Simulation summary

Zr2Si (dizirconium silicide) (I4/mcm, No. 140), chromium at the zirconium position (Cr_Zr), with 25% chromium
functional: r2SCAN
electronic density of states near the Fermi level (within about 0.4 eV): 0.589 states/eV per atom
spin polarization around the Fermi energy: 22.72 %
total spin magnetic moment of the cell: 1.877 μB
maximum atom-resolved spin moment: 3.302 μB

BaMg6Ag2 (P4/mmm), neutral Mg-on-Ag antisite, 36-atom cell
functional: LDA
electronic density of states near the Fermi level (within about 0.4 eV): 0.504 states/eV per atom

ordered Ag2Al0.5Ga0.5 (P321, No. 150)
functional: WC
electronic density of states near the Fermi level (within about 0.4 eV): 0.287 states/eV per atom

Sr2Pd5Au5 (Pmmm), Na substituting for Sr (next to 6 Au and 12 Pd), 1 in 4
functional: r2SCAN+SOC
electronic density of states near the Fermi level (within about 0.4 eV): 0.486 states/eV per atom

PtNbGe (Pnma, No. 62)
functional: r2SCAN
electronic density of states near the Fermi level (within about 0.4 eV): 0.555 states/eV per atom

TlSc3B (Pm-3m, No. 221)
functional: r2SCAN
electronic density of states near the Fermi level (within about 0.4 eV): 0.855 states/eV per atom

Hf2ZrC2N (P-3m1), neutral Zr-on-Hf antisite, 24-atom cell
functional: HSE06
electronic density of states near the Fermi level (within about 0.4 eV): 0.129 states/eV per atom

Pt3Se4 (I41/amd), Ni substituting for Pt (6-fold site), 1 in 12
functional: r2SCAN
electronic density of states near the Fermi level (within about 0.4 eV): 0.351 states/eV per atom

La5Si2Te (Fmmm, No. 69)
functional: PBEsol
electronic density of states near the Fermi level (within about 0.4 eV): 1.211 states/eV per atom

RhRuZr4 (P4/mmm, No. 123)
functional: AM05
electronic density of states near the Fermi level (within about 0.4 eV): 0.920 states/eV per atom

Zr3AlN (Cmcm), Hf substituting for Zr (14-fold site), 16.7% Hf
functional: vdW-DF3-opt1
electronic density of states near the Fermi level (within about 0.4 eV): 0.610 states/eV per atom

Bi2Pd4Ca (P42/mnm, No. 136)
functional: LDA
electronic density of states near the Fermi level (within about 0.4 eV): 0.545 states/eV per atom